{"compound": "lanthanum zinc silicide (La6Zn5Si)", "space_group": "No. 65", "method": "r2SCAN meta-GGA", "real relative permittivity (n² − k²) at 633 nm": -6.3, "imaginary relative permittivity (2nk) at 633 nm": 22}